orthorhombic Sc<sub>3</sub>NiCu<sub>2</sub> [#65], under biaxial strain of +3% in the (001) plane, other dimensions fixed by DFT-PBEsol (remark: doubtful: two programs disagree under PBEsol) → strain energy 19.73 meV/atom